Computed values

Calculations on the (11-20) surface of Ni2SnSb [P-6m2] (7.8 Å film) with HSE12s yield a density of states within about 0.2 eV of the Fermi level of 0.595 states/eV per atom.